Simulation summary

crystal & case & method & remark & result \\
\hline
wurtzite GaN with Mg on 8.33% of the cation sites and Ge on 8.33% of the cation sites & stress-free, one quasi-random Ga40Mg4Ge4N48 cell & r2SCAN meta-GGA & not checked against measurements & electromechanical coupling kt² 1.6 % \\
In-Ga-Zn oxide (amorphous, 2:1:1 metal atomic ratio) & In atom (with a share of the trapped electrons; neighbours O at 2.09, 2.13, 2.21 and 2.22 Å; nearest metal In at 2.84 Å; 2.54 Å from the defect) at interstitial H (charge -1; as a hydroxyl; nearest metals Ga at 2.4 Å, In at 2.5 Å, In at 2.6 Å, Zn at 2.7 Å and In at 3.0 Å) & r2SCAN meta-GGA & such values missed their lab check, which had only other elements; a learned potential made the glass; it may ionize in a larger cell; metals trap two of the electrons, and in HSE06 such forms are almost never as stable as charge +1 & quadrupole coupling C_Q of ¹¹⁵In 207 MHz; field-gradient asymmetry η 0.72 \\
amorphous SiO$_{2}$ with 4.1 OH/nm² & reaction O-H* + Mo(NtBu)2(NMe2)2 → O-Mo(NtBu)(NHtBu)(NMe2)2* (Mo(NtBu)2(NMe2)2 = bis(tert-butylimido)bis(dimethylamido)molybdenum), lateral cell area 1.45 nm², under 10 Pa of gas & transition-state theory on optB88-vdW//r²SCAN+rVV10 & r2SCAN+rVV10 missed its lab check on sticking probabilities; a lower path may exist; one patch of a glass that a learned potential made; the adsorbed and transition states count from slightly different forms of the surface; the reference surface relaxed to a lower form; the slab has a lower form; with estimated vibrations & log10 of the rate constant of the reaction from the adsorbed state in s⁻¹ (250 °C) 9.2 \\
bare Mo(110) & bis(tert-butylimido)bis(dimethylamido)molybdenum adsorbed on a full inhibitor layer of acetylacetone (enol) (bound by Hacac → C5H7O2* + ½ H2; 3.3 per nm²), 1.54 nm² cell & r²SCAN+rVV10 & not checked against measurements & molecular adsorption energy (negative if bound) -0.79 eV \\